Calculated properties

Task: estimate the r2SCAN meta-GGA result for amorphous Ga55In23Zn22 oxide (remark: a learned potential made the glass).
Answer: static k value 12.3

Q: What does r2SCAN meta-GGA give for a-Ta2O5–ZrO2–Al2O3–La2O3 (27.2 mol% Ta2O5, 40 mol% ZrO2, 18.4 mol% Al2O3, 14.4 mol% La2O3) (remark: a learned potential made the glass)?
A: The static k value is 18.3.

Task: estimate the r²SCAN with HSE06's shift result for a-Ge5Sb38Se57 (at.%) (remark: a learned potential made the glass; this method failed a lab check: Tauc gap, between like materials).
Answer: theoretical Eg (Tauc) 1.25 eV

Task: estimate the r²SCAN with HSE06's shift result for a-In2O3-SnO2 (molar ratio 69.5:30.5) (remark: a learned potential made the glass).
Answer: refractive index n at λ = 633 nm 2.130

Task: estimate the r²SCAN+rVV10 result for a-SiO2–B2O3–TiO2 (62 mol% SiO2, 17 mol% B2O3, 21.1 mol% TiO2) (remark: a learned potential made the glass).
Answer: density 2.280 g/cc, Young's modulus 47.1 GPa, mean number of nearest neighbours around a cation 3.80, mean bond distance 1.607 Å and E_form -2.89 eV atom⁻¹

Task: estimate the r²SCAN+rVV10 result for a-HfO2–ZrO2–La2O3 (64.1 mol% HfO2, 25.4 mol% ZrO2, 10.5 mol% La2O3) (remark: a learned potential made the glass).
Answer: density 7.752 g/cc, Young's modulus 123 GPa, mean number of nearest neighbours around a cation 6.42, mean bond distance 2.191 Å and E_form -3.73 eV atom⁻¹

Q: What does r²SCAN with HSE06's shift give for a-La0.4Zr0.4Hf0.2O1.62N0.12 (remark: a learned potential made the glass)?
A: The theoretical Eg (Tauc) is 4.08 eV and the refractive index n at λ = 633 nm is 2.155.

Task: estimate the r²SCAN with HSE06's shift result for amorphous Zn65Zr25In10 oxide (remark: a learned potential made the glass).
Answer: refractive index n at λ = 633 nm 2.085

Q: What does r2SCAN meta-GGA give for amorphous Ge21As13Te45S21 (remark: a learned potential made the glass)?
A: The static k value is 18.2.

Task: estimate the r²SCAN+rVV10 result for amorphous Si12S59Te29 (remark: a learned potential made the glass).
Answer: density 3.359 g/cc, Young's modulus 14.7 GPa, average coordination number 2.33, mean bond distance 2.324 Å and E_form -0.144 eV atom⁻¹

Q: What does r²SCAN+D3 give for amorphous Ge34Te66 (remark: a learned potential made the glass)?
A: The E_form is 0.0517 eV atom⁻¹.

Task: estimate the r2SCAN meta-GGA result for amorphous Zn79Al21 oxide (remark: a learned potential made the glass).
Answer: static k value 10.9